DFT results

DFT-HSE06 gives an H interstitial near where pseudomorphic Al0.5Ga0.5N meets the (0001) face of GaN (within GaN at 2.7 Å from interface 1, formed by its Ga face (0001) and Al0.5Ga0.5N, bonding changes from 1 N at charge +1 to 3 Ga at charge -1) (remark: one site in one model; its depth differs with its charge; this method missed its lab check) an effective correlation energy U (charge 0) of -1.73 eV.
DFT-HSE06 gives a Ga vacancy near the interface of Al2O3 on As-terminated In0.5Ga0.5As(001) (5.4 Å into the In0.5Ga0.5As from interface 2, the lower As-terminated (001) face of In0.5Ga0.5As against Al2O3, at a site bonded to 4 As) (remark: one site in one model; the defect moves or rebonds away from this site; includes a wider rearrangement of the stack; this method missed its lab check) an effective correlation energy U (charge -1) of 0.63 eV and an effective correlation energy U (charge -2) of -0.26 eV.
DFT-r2SCAN predicts that a Si vacancy near the interface of SiO2 on relaxed Si0.25Ge0.75(001) (8.0 Å into the Si0.25Ge0.75 from interface 1, at a site bonded to 3 Ge + 1 Si) (remark: one site in one model; includes a wider rearrangement of the stack; not converged with the cell's size; the same calculation in HSE06 missed its lab check) has an effective correlation energy U (charge -1) of 0.19 eV, an effective correlation energy U (charge -2) of 0.44 eV and an effective correlation energy U (charge -3) of 0.31 eV.
DD-PBE0 gives an interstitial O2 in amorphous InGaZnO_x (In:Ga:Zn = 2:1:3) (next to a void, where at charge 0 it settles as molecular O2 in the triplet state, one O lacking metal bonds and the other forming a 2.39 Å bond to Zn) (remark: a learned potential made the glass; not checked against measurements, and a related check on crystals missed; one site in one model; includes a lasting rearrangement of the glass) an effective correlation energy U of 0.08 eV.
DFT-r2SCAN predicts that an O vacancy near the interface of SiO2 on Si(001) (model 3) (4.2 Å into the amorphous SiO2 from interface 1, at a site bonded to 2 Si) (remark: one site in one model; the same calculation in HSE06 missed its lab check) has an effective correlation energy U (charge +1) of -2.04 eV.
TASK gives an As vacancy near the interface of Al2O3 on In-terminated InAs(001) (2.0 Å into the InAs from interface 1, the upper cation-terminated (001) face of InAs against Al2O3, at a site bonded to 4 In) (remark: one site in one model; a nearby site is lower; a lower state of another sort isn't counted; includes a wider rearrangement of the stack; the defect moves or rebonds away from this site; not converged with the cell's size; the same calculation in HSE06 missed its lab check) an effective correlation energy U (charge +2) of -0.37 eV.
TASK predicts that interstitial H near SiO2 on Si-strained Si0.5Ge0.5(001) (site in a-SiO2 at 0.6 Å from interface no. 1, coordinated by 2 Si in the +1 state and by 1 Si in the -1 state) (remark: one site in one model; its rebonding leaves an atom further out short of a bond; the same calculation in HSE06 missed its lab check) has an effective correlation energy U (charge 0) of 0.03 eV.
TASK predicts that oxygen interstitial near the heterointerface of an amorphous HfO2 film on amorphous In3GaZn2O8 (a-In3GaZn2O8, 4.3 Å from interface 2, neighbours 1 In + 2 O at q = +2, 3 In + 1 Zn at q = -2) (remark: one site in one model; includes a wider rearrangement of the stack; not converged with the cell's size; its depth differs with its charge; the same calculation in HSE06 missed its lab check) has an effective correlation energy U (charge 0) of 1.32 eV.
TASK predicts that V_Ga near the HfO2/(110)-oriented GaAs interface (interface 2 (HfO2 at the lower (110) face of GaAs), 1.1 Å into GaAs, bonded to 3 As + 1 O) (remark: one site in one model; includes a wider rearrangement of the stack; the defect moves or rebonds away from this site; not converged with the cell's size; the same calculation in HSE06 missed its lab check) has an effective correlation energy U (charge -1) of 1.06 eV and an effective correlation energy U (charge -2) of -0.87 eV.
HISS predicts that an Al vacancy close to the SiO2/Al0.25Ga0.75N interface for the two polar orientations of Al0.25Ga0.75N (0.6 Å into the Al0.25Ga0.75N from interface 1, the metal face, (0001), of Al0.25Ga0.75N against SiO2, at a site bonded to 3 N + 1 O) (remark: one site in one model; the same calculation in HSE06 missed its lab check) has an effective correlation energy U (charge -2) of 0.83 eV.
DFT-HSE06 gives O interstitial (O_i) near the interface, o-HfO2(100) on a-SiO2 (5.6 Å into the orthorhombic HfO2 from interface 2, bonded to 3 Hf + 1 O at charge 0, bonded to 3 Hf at charge -2) (remark: one site in one model; this method missed its lab check) an effective correlation energy U (charge -1) of -1.08 eV.
TASK predicts that V_O near the a-SiO2/β-Ga2O3(010) interface (5.3 Å from interface 1 on the β-Ga2O3 side, 3-fold Ga-coordinated site) (remark: one site in one model; the same calculation in HSE06 missed its lab check) has an effective correlation energy U (charge +1) of -0.46 eV.
DFT-r2SCAN predicts that hydrogen interstitial near the heterointerface of an amorphous La2O3 film on amorphous SiO2 (d = 2.8 Å from interface 1 into a-La2O3, first shell: 1 La / 1 O (charge +1), 4 La (charge -1)) (remark: one site in one model; the H stays a proton, with its electrons on the stack's own atoms; not converged with the cell's size; its depth differs with its charge; the same calculation in HSE06 missed its lab check) has an effective correlation energy U (charge 0) of -1.82 eV.
DFT-r2SCAN predicts that a Si vacancy close to the SiO2/strained Si0.75Ge0.25(110) interface (in-plane lattice constant of Si) (Si0.75Ge0.25 side of interface 1, depth 8.7 Å, 4 Si first neighbours) (remark: one site in one model; a nearby site is lower; a lower state of another sort isn't counted; not converged with the cell's size; the same calculation in HSE06 missed its lab check) has an effective correlation energy U (charge +1) of 0.13 eV and an effective correlation energy U (charge 0) of 0.60 eV.
HISS predicts that In on Hf's site near the interface of amorphous HfO2 on amorphous InGa3Zn2O8 (1.8 Å into the amorphous HfO2 from interface 1, at a site bonded to 6 O) (remark: one site in one model; involves a charge at which the stack's own anions bond to each other; the same calculation in HSE06 missed its lab check) has an effective correlation energy U (charge 0) of -0.56 eV.
HISS gives O-vacancy defect near the interface of an amorphous Y2O3 film on amorphous SiO2 (site in the amorphous SiO2 film, 3.0 Å off interface 1, CN = 2 (Si)) (remark: one site in one model; a nearby site is lower; a lower state of another sort isn't counted; includes a wider rearrangement of the stack; not converged with the cell's size; the same calculation in HSE06 missed its lab check) an effective correlation energy U (charge +1) of -2.73 eV.
TASK predicts that interstitial H near the interface of HfO2 on Si(001) (0.2 Å into the Si from interface 1, the upper (001) face of Si against HfO2, bonded to 1 O at charge +1, bonded to 2 Hf at charge -1) (remark: one site in one model; its rebonding leaves an atom further out short of a bond; its depth differs with its charge; the same calculation in HSE06 missed its lab check) has an effective correlation energy U (charge 0) of -2.49 eV.
DFT-r2SCAN gives interstitial H near the interface of pseudomorphic Si on Si0.75Ge0.25(001) (2.7 Å deep in Si0.75Ge0.25 from interface 1, bonded to 2 Si in the +1 charge state and to 1 Si in the -1 state) (remark: one site in one model; the same calculation in HSE06 missed its lab check) an effective correlation energy U (charge 0) of -0.12 eV.
TASK predicts that oxygen interstitial near the heterointerface of an amorphous HfO2 film on amorphous InGaZnO4 (d = 0.7 Å into a-InGaZnO4 (interface 1), coordination 1 In + 1 O for charge +1 and 1 Ga + 1 In + 1 Zn for charge -2) (remark: one site in one model; includes a wider rearrangement of the stack; the defect moves or rebonds away from this site; not converged with the cell's size; its depth differs with its charge; the same calculation in HSE06 missed its lab check) has an effective correlation energy U (charge -1) of -0.71 eV.
DFT-r2SCAN gives interstitially incorporated C close to where the SiO2 film meets the 4H-SiC(11-20) substrate (0.7 Å past interface 2 into the amorphous SiO2, for q = +2 bound to 1 C + 1 O, for q = -2 bound to 1 O + 2 Si) (remark: one site in one model; includes a wider rearrangement of the stack; the same calculation in HSE06 missed its lab check) an effective correlation energy U (charge +1) of -1.19 eV and an effective correlation energy U (charge 0) of 2.58 eV.
TASK gives oxygen vacancy near the interface of (0001)-oriented Al0.25Ga0.75N with Al2O3 (a-Al2O3 on Ga-face Al0.25Ga0.75N(0001), interface 1, 0.8 Å into the a-Al2O3, 2 Al + 1 Ga neighbours) (remark: one site in one model; a lower structure may be missing; the same calculation in HSE06 missed its lab check) an effective correlation energy U (charge +1) of -0.08 eV.
TASK gives substitutional nitrogen (N_O) near the interface in an amorphous Al2O3-on-InGaZn4O7 stack, both layers amorphous (site in the amorphous InGaZn4O7 film, 2.2 Å off interface 1, CN = 4 (Zn)) (remark: one site in one model; the same calculation in HSE06 missed its lab check) an effective correlation energy U (charge 0) of 0.98 eV.
HISS gives the oxygen vacancy near the interface between amorphous Al2O3 and SnO(001) (site in the amorphous Al2O3 film, 4.9 Å off interface 2, CN = 3 (Al)) (remark: one site in one model; a lower structure may be missing; the same calculation in HSE06 missed its lab check) an effective correlation energy U (charge +1) of -1.08 eV.
TASK predicts that an H interstitial near where pseudomorphic In0.5Ga0.5As meets the (001) face of InP (3.1 Å from interface 1 on the In0.5Ga0.5As side, binds 1 As when charged +1 and 1 Ga when charged -1) (remark: one site in one model; the same calculation in HSE06 missed its lab check) has an effective correlation energy U (charge 0) of -0.81 eV.